Computed values

| compound | method | remark | lg(k_fwd/s⁻¹) at 200 °C | lg(k_fwd/s⁻¹) at 300 °C | lg(k_fwd/s⁻¹) at 400 °C | log10 k_b (s⁻¹ per site, unit coverages) at 300 °C | log10 of the reactive uptake coefficient per gas-surface collision at T = 300 °C |
|---|---|---|---|---|---|---|---|
| decomposition step of surface-bound cyclic CH2CH2CH2CH2CH2CH2CHCH to cyclic CH2CH2CH2CHCH2CH2CHCH plus adsorbed H on Ir(100) | harmonic transition-state theory on rev-vdW-DF2 | this method missed its lab check on barriers | 7.5 | 8.3 | 8.9 | 5.9 | 0.0 |